Simulation summary

monoclinic LiBaBO3 (P21/c, no. 14), Mn substituting for Li, on 1 of 4 sublattice sites / PBEsol / cell spin magnetic moment 4 μB / highest spin moment of any atom 3.450 μB
trigonal BaMnPtO6 (P312, no. 149), neutral interstitial H, 27-atom simulation cell / TASK / cell spin magnetic moment 4.003 μB / highest spin moment of any atom 2.951 μB
orthorhombic La2ZrO5 (Cmcm, no. 63), neutral missing La atom, 32-atom simulation cell / PBEsol / cell spin magnetic moment 1 μB / highest spin moment of any atom 0.533 μB
rhombohedral Ga7Te10 (R32, no. 155), Au substituting for Ga (site 1 of 3), on 1 of 14 sublattice sites / r2SCAN+rVV10 (remark: doubtful) / cell spin magnetic moment 0.250 μB / highest spin moment of any atom 0.025 μB
hexagonal SiO2 (P6322, no. 182), H substituting for O (site 1 of 2), on 1 of 24 sublattice sites / TASK / cell spin magnetic moment 1.004 μB / highest spin moment of any atom 0.241 μB
zinc-blende BP (F-43m), Cu substituting for B, 1 in 27 / PBEsol+U / cell spin magnetic moment 0.001 μB / highest spin moment of any atom 0.000 μB
orthorhombic Sc3VO7 (C2221, no. 20), Mo substituting for vanadium, on 1 of 4 sublattice sites / PBEsol / cell spin magnetic moment 1 μB / highest spin moment of any atom 0.279 μB
cubic AlB3N4 (P-43m, no. 215), neutral missing N atom, 64-atom simulation cell / r2SCAN+rVV10 / cell spin magnetic moment 1 μB / highest spin moment of any atom 0.140 μB
Ca3Mn6S2I16 (Cm), middle pair / BEEF-vdW / cell spin magnetic moment 28 μB / highest spin moment of any atom 4.375 μB
Y7RuI12 (R-3), Zr substituting for Y (6-fold site), 1 in 14 / HSE06 / cell spin magnetic moment 6.951 μB / highest spin moment of any atom 1.632 μB
zinc-blende HgSe (F-43m), Ni substituting for Hg, 1 in 16 / r²SCAN / cell spin magnetic moment 2.074 μB / highest spin moment of any atom 1.256 μB
rhombohedral Cs4RbCuSb2 (R-3m, no. 166), neutral missing Sb atom, 32-atom simulation cell / LDA (remark: doubtful) / cell spin magnetic moment 0.000 μB / highest spin moment of any atom 0.000 μB